DFT results

Crystal  Symmetry  Case  Functional  Remark  Computed bandgap energy [eV]  measured
Mg$_4$As$_2$S  Fd-3m, no. 227  -  r2SCAN+rVV10  -  0.6  -
BiMnNa  Cmcm, no. 63  -  HSE06  -  0.8  -
YCu2Ge2  I4/mmm  -  r²SCAN  -  0.0  -
La$_4$O$_2$N$_2$Se  R3m, no. 160  -  r²SCAN  -  2.3  -
SiO$_2$  I-42d, no. 122  -  HSE06  -  7.7  SiO2 (amorphous, fused silica): band gap = 9.0 eV (298 K)
stibiocolumbite (NbSbO$_4$)  -  -  HSE06  -  3.7  band gap = 3.12 eV (powder)
BaPb3Se4  I4/mmm  -  HSE06  -  1.3  -
Tl$_3$BH$_4$Br$_2$  Imm2, no. 44  -  r2SCAN+rVV10  -  2.7  -
TbPd2Bi  Fm-3m  -  HSE06  4f levels left out  0.0  -
CaMgZr2N4  P2/m  -  HSE06  -  1.6  -
CaNaI$_3$  R3c, no. 161  -  G0W0 with spin-orbit coupling  -  6.0  -
CeCl2F6  C2  -  HSE06  -  2.3  -
PtBr$_2$F$_2$  Cmmm, no. 65  -  HSE06  -  1.5  -
AlAgCs$_2$F$_6$  R-3m, no. 166  -  HSE06  -  5.5  -
Y$_2$S$_3$  I-42d, no. 122  spin-paired calculation  r2SCAN+rVV10  -  2.2  Y2S3 (monoclinic, P21/m): band gap = 2.58 eV
CaHSeI  Ima2  -  G0W0 with spin-orbit coupling  -  5.4  -
MgRb$_2$GeBr$_6$  P2$_1$/c, no. 14  -  r2SCAN+rVV10  -  3.2  -
NH$_4$GaBr$_4$  I4$_1$/a, no. 88  -  HSE06+D3  -  4.5  -
NaH  Fm-3m, no. 225  -  HSE06  -  4.8  -
CsHBr2  Pnma  -  HSE06  -  5.8  -
ThCe$_2$O$_6$  Immm, no. 71  -  r²SCAN  -  2.1  -
AgNa$_2$Sb  Cmcm, no. 63  -  G0W0 with spin-orbit coupling  -  1.3  -
CsYTe2  R-3m  -  r2SCAN+rVV10  -  1.5  -
Au$_3$CaP$_2$  R-3m, no. 166  -  r2SCAN+rVV10  -  0.0  -